First-principles data

HSE06 on r2SCAN geometries run on amorphous multicomponent oxide with In, Ga and Zn cations in a mole ratio of 5:1:3, In atom (bonded to 6 O; 3.55 Å from the defect) at an O vacancy holding one H (charge -1; as H on metal; the missing O was bonded to 2 In, 1 Ga and 1 Zn; nearest metals Ga at 1.8 Å, In at 2.1 Å, In at 2.2 Å, Zn at 2.2 Å and In at 3.5 Å) (remark: such values missed their lab check, which had only other elements; a learned potential made the glass; it may ionize in a larger cell; metals trap two of the electrons, and in HSE06 such forms are almost never as stable as charge +1) finished: ¹¹⁵In NQCC (C_Q) = -107 MHz
r2SCAN with semicore states run on amorphous In-Ga oxide (In:Ga = 2:1), In atom (bonded to 6 O at 2.13 to 2.25 Å) (the higher in coupling of 2 such), defect-free, quenched sample 4 (remark: such values missed their lab check, which had only other elements; a learned potential made the glass; the sign means little, as η is near 1) finished: ¹¹⁵In NQCC (C_Q) = -76 MHz
DFT-r2SCAN run on amorphous In-Ga-Zn oxide (In:Ga:Zn = 2:1:3), In atom (with a share of the trapped electrons; neighbours O at 2.14, 2.21, 2.33 and 2.36 Å; nearest metal Ga at 2.86 Å; 1.87 Å from the defect) at an O vacancy holding one H (charge -1; as H on metal; the missing O was bonded to 2 In and 1 Ga; nearest metals In at 1.9 Å, Ga at 1.9 Å, In at 2.4 Å, Zn at 2.6 Å and Zn at 3.3 Å) (remark: such values missed their lab check, which had only other elements; a learned potential made the glass; it may ionize in a larger cell; metals trap two of the electrons, and in HSE06 such forms are almost never as stable as charge +1; the sign means little, as η is near 1) finished: ¹¹⁵In NQCC (C_Q) = -240 MHz, quadrupolar asymmetry parameter η_Q = 0.96
HSE06 on r2SCAN geometries run on low-density amorphous structure of InGaZnO4 at 5.24 grams per cubic centimetre, In atom (bonded to 6 O; 3.45 Å from the defect) at an O vacancy with one H 2.5 Å away (charge -1; as H on metal; the missing O was bonded to 2 In and 2 Zn; the metals nearest to the vacant site are In at 1.7 Å, Zn at 1.8 Å, In at 2.1 Å, Zn at 2.3 Å and Ga at 3.4 Å) (remark: such values missed their lab check, which had only other elements; a learned potential made the glass; it may ionize in a larger cell; metals trap two of the electrons, and in HSE06 such forms are almost never as stable as charge +1; the sign means little, as η is near 1) finished: ¹¹⁵In NQCC (C_Q) = 106 MHz
DFT-r2SCAN run on a-In-Ga-O (cation ratio In:Ga = 1:1), In atom (with a share of the trapped electrons; neighbours O at 2.07, 2.09, 2.18 and 2.40 Å; nearest metal In at 2.66 Å; 2.68 Å from the defect) at interstitial H (charge -1; as a hydroxyl; nearest metals Ga at 2.3 Å, Ga at 2.6 Å, In at 2.6 Å, Ga at 2.6 Å and In at 2.7 Å) (remark: such values missed their lab check, which had only other elements; a learned potential made the glass; metals trap two of the electrons, and in HSE06 such forms are almost never as stable as charge +1; includes a lasting rearrangement of the glass) finished: ¹¹⁵In NQCC (C_Q) = -321 MHz, quadrupolar asymmetry parameter η_Q = 0.61
HSE06 on r2SCAN geometries run on amorphous In-Ga-Zn oxide (In:Ga:Zn = 10:1:1), In atom (bonded to 5 O; 3.58 Å from the defect) at an O vacancy with one H 3.3 Å away (charge -1; as H on metal; the missing O was bonded to 2 Ga and 1 Zn; the metals nearest to the vacant site are Ga at 1.6 Å, In at 2.0 Å, Ga at 2.2 Å, Zn at 3.3 Å and In at 3.7 Å) (remark: such values missed their lab check, which had only other elements; a learned potential made the glass; it may ionize in a larger cell; metals trap two of the electrons, and in HSE06 such forms are almost never as stable as charge +1; includes a lasting rearrangement of the glass) finished: ¹¹⁵In NQCC (C_Q) = 95 MHz
DFT-r2SCAN run on a-In-Zn-O (cation ratio In:Zn = 5:1), In atom (bonded to 5 O; 3.00 Å from the defect) at an O vacancy with one H 2.3 Å away (charge -1; as H on metal; the missing O was bonded to 1 In and 2 Zn; the metals nearest to the vacant site are Zn at 1.5 Å, Zn at 1.6 Å, In at 1.8 Å, In at 3.0 Å and In at 3.7 Å) (remark: such values missed their lab check, which had only other elements; a learned potential made the glass; it may ionize in a larger cell; metals trap two of the electrons, and in HSE06 such forms are almost never as stable as charge +1) finished: ¹¹⁵In NQCC (C_Q) = 129 MHz, quadrupolar asymmetry parameter η_Q = 0.75
DFT-r2SCAN run on amorphous In2O3 (a-In2O3), In atom (bonded to 4 O; 3.09 Å from the defect) at interstitial H (charge +1; as a hydroxyl; nearest metals In at 2.6 Å, In at 2.7 Å, In at 3.1 Å, In at 3.3 Å and In at 3.4 Å) (remark: such values missed their lab check, which had only other elements; a learned potential made the glass; includes a lasting rearrangement of the glass) finished: ¹¹⁵In NQCC (C_Q) = 255 MHz, quadrupolar asymmetry parameter η_Q = 0.67
DFT-r2SCAN run on a-In-Ga-O (cation ratio In:Ga = 3:1), In atom (bonded to 6 O; 3.23 Å from the defect) at an O vacancy holding two H (charge 0; as two H on metals; the missing O was bonded to 4 In; nearest metals In at 2.2 Å, In at 2.2 Å, In at 2.2 Å, In at 2.4 Å and In at 3.7 Å) (remark: such values missed their lab check, which had only other elements; a learned potential made the glass) finished: ¹¹⁵In NQCC (C_Q) = -194 MHz, quadrupolar asymmetry parameter η_Q = 0.44
r2SCAN with semicore states run on a-In-Zn-O (cation ratio In:Zn = 2:1), In atom (bonded to 5 O at 2.09 to 2.31 Å), defect-free, melt-quenched sample 8 (remark: such values missed their lab check, which had only other elements; a learned potential made the glass) finished: ¹¹⁵In NQCC (C_Q) = 237 MHz
LAK on r2SCAN geometries run on amorphous multicomponent oxide with In, Ga and Zn cations in a mole ratio of 1:4:1, In atom (bonded to 6 O at 2.12 to 2.24 Å), defect-free, melt-quenched sample 8 (remark: such values missed their lab check, which had only other elements; a learned potential made the glass) finished: ¹¹⁵In NQCC (C_Q) = -58 MHz
DFT-r2SCAN run on amorphous multicomponent oxide with In, Ga and Zn cations in a mole ratio of 2:1:2, In atom (neighbours O at 1.99, 2.02, 2.15 and 2.18 Å; nearest metal Zn at 3.09 Å; 1.69 Å from the defect) at an O vacancy (charge +2; the missing O was bonded to 2 In and 1 Zn; nearest metals In at 1.7 Å, In at 2.4 Å, Zn at 2.8 Å, Ga at 3.1 Å and Zn at 3.5 Å) (remark: such values missed their lab check, which had only other elements; a learned potential made the glass) finished: ¹¹⁵In NQCC (C_Q) = -446 MHz, quadrupolar asymmetry parameter η_Q = 0.50
DFT-r2SCAN run on a-In-Zn-O (cation ratio In:Zn = 1:2), In atom (bonded to 5 O; to 6 O without the defect; 2.50 Å from the defect) at an O vacancy (charge 0; the missing O was bonded to 2 In and 2 Zn; nearest metals In at 1.5 Å, Zn at 1.9 Å, Zn at 2.4 Å, In at 2.5 Å and Zn at 2.9 Å) (remark: such values missed their lab check, which had only other elements; a learned potential made the glass; includes a lasting rearrangement of the glass) finished: ¹¹⁵In NQCC (C_Q) = 236 MHz, quadrupolar asymmetry parameter η_Q = 0.80
HSE06 on r2SCAN geometries run on amorphous In-Ga-Zn oxide (In:Ga:Zn = 3:2:1), In atom (neighbours O at 2.08, 2.10, 2.26, 2.30 and 2.61 Å; H at 1.83 Å; nearest metal In at 3.44 Å; 1.83 Å from the defect) at interstitial H (charge -1; as H on metal; nearest metals In at 1.8 Å, In at 1.9 Å, Zn at 3.0 Å, In at 3.2 Å and Ga at 3.2 Å) (remark: such values missed their lab check, which had only other elements; a learned potential made the glass; usually not the lowest form at this charge; includes a lasting rearrangement of the glass) finished: ¹¹⁵In NQCC (C_Q) = 207 MHz, quadrupolar asymmetry parameter η_Q = 0.42
LAK on r2SCAN geometries run on amorphous multicomponent oxide with In, Ga and Zn cations in a mole ratio of 5:1:6, In atom (bonded to 6 O; 3.03 Å from the defect) at an O vacancy with one H 2.7 Å away (charge -1; as H on metal; the missing O was bonded to 1 In, 1 Ga and 1 Zn; the metals nearest to the vacant site are Ga at 1.6 Å, Zn at 1.7 Å, In at 2.3 Å, Zn at 3.2 Å and Zn at 3.7 Å) (remark: such values missed their lab check, which had only other elements; a learned potential made the glass; it may ionize in a larger cell; metals trap two of the electrons, and in HSE06 such forms are almost never as stable as charge +1; the sign means little, as η is near 1) finished: ¹¹⁵In NQCC (C_Q) = -142 MHz
HSE06 on r2SCAN geometries run on amorphous In-Ga-Zn oxide (In:Ga:Zn = 4:1:1), In atom (bonded to 4 O; to 5 O without the defect; 2.02 Å from the defect) at an O vacancy (charge 0; the missing O was bonded to 4 In; nearest metals In at 1.6 Å, In at 1.9 Å, In at 2.0 Å, In at 2.7 Å and In at 3.6 Å) (remark: such values missed their lab check, which had only other elements; a learned potential made the glass) finished: ¹¹⁵In NQCC (C_Q) = 173 MHz
r2SCAN with semicore states run on amorphous In-Ga-Zn oxide (In:Ga:Zn = 2:3:1), In atom (bonded to 5 O at 2.05 to 2.23 Å), defect-free, quenched sample 3 (remark: such values missed their lab check, which had only other elements; a learned potential made the glass) finished: ¹¹⁵In NQCC (C_Q) = 198 MHz
DFT-r2SCAN run on amorphous In-Ga-Zn oxide (In:Ga:Zn = 2:1:1), In atom (bonded to 6 O; 3.38 Å from the defect) at an O vacancy (charge +2; the missing O was bonded to 2 In and 1 Ga; nearest metals In at 2.0 Å, In at 2.3 Å, Ga at 2.5 Å, In at 3.1 Å and In at 3.4 Å) (remark: such values missed their lab check, which had only other elements; a learned potential made the glass; includes a lasting rearrangement of the glass) finished: ¹¹⁵In NQCC (C_Q) = 174 MHz, quadrupolar asymmetry parameter η_Q = 0.83
DFT-r2SCAN run on amorphous multicomponent oxide with In, Ga and Zn cations in a mole ratio of 3:1:1, In atom (bonded to 6 O; 3.40 Å from the defect) at interstitial H (charge +1; as a hydroxyl; nearest metals Zn at 2.4 Å, In at 2.6 Å, In at 2.7 Å, In at 2.8 Å and In at 3.4 Å) (remark: such values missed their lab check, which had only other elements; a learned potential made the glass) finished: ¹¹⁵In NQCC (C_Q) = 247 MHz, quadrupolar asymmetry parameter η_Q = 0.58
LAK on r2SCAN geometries run on amorphous In-Zn oxide (In:Zn = 1:1), In atom (bonded to 5 O; 2.96 Å from the defect) at an O vacancy holding one H (charge +1; as H on metal; the missing O was bonded to 1 In and 3 Zn; nearest metals Zn at 2.0 Å, In at 2.2 Å, Zn at 2.3 Å, In at 3.0 Å and Zn at 3.1 Å) (remark: such values missed their lab check, which had only other elements; a learned potential made the glass; includes a lasting rearrangement of the glass) finished: ¹¹⁵In NQCC (C_Q) = 244 MHz
DFT-r2SCAN run on a-In-Ga-O (cation ratio In:Ga = 1:5), In atom (bonded to 6 O; 3.24 Å from the defect) at an O vacancy holding two H (charge +2; as one H on metal and a hydroxyl; the missing O was bonded to 3 Ga; nearest metals Ga at 1.8 Å, Ga at 2.1 Å, Ga at 2.1 Å, Ga at 3.1 Å and Ga at 3.6 Å) (remark: such values missed their lab check, which had only other elements; a learned potential made the glass) finished: ¹¹⁵In NQCC (C_Q) = -316 MHz, quadrupolar asymmetry parameter η_Q = 0.81
LAK on r2SCAN geometries run on amorphous multicomponent oxide with In, Ga and Zn cations in a mole ratio of 1:1:4, In atom (bonded to 6 O at 2.10 to 2.46 Å), defect-free, melt-quenched sample 5 (remark: such values missed their lab check, which had only other elements; a learned potential made the glass) finished: ¹¹⁵In NQCC (C_Q) = 202 MHz
DFT-r2SCAN run on amorphous multicomponent oxide with In, Ga and Zn cations in a mole ratio of 1:3:6, In atom (bonded to 5 O; 3.52 Å from the defect) at an O vacancy (charge 0; the missing O was bonded to 3 In and 1 Zn; nearest metals In at 2.0 Å, Zn at 2.4 Å, In at 2.5 Å, In at 2.5 Å and In at 3.0 Å) (remark: such values missed their lab check, which had only other elements; a learned potential made the glass; it may ionize in a larger cell) finished: ¹¹⁵In NQCC (C_Q) = -120 MHz, quadrupolar asymmetry parameter η_Q = 0.52
HSE06 on r2SCAN geometries run on a-In-Zn-O (cation ratio In:Zn = 1:3), In atom (bonded to 5 O; to 6 O without the defect; 3.79 Å from the defect) at interstitial H (charge +1; as a hydroxyl; nearest metals Zn at 2.3 Å, Zn at 2.5 Å, In at 2.6 Å, In at 2.9 Å and Zn at 2.9 Å) (remark: such values missed their lab check, which had only other elements; a learned potential made the glass; includes a lasting rearrangement of the glass) finished: ¹¹⁵In NQCC (C_Q) = 293 MHz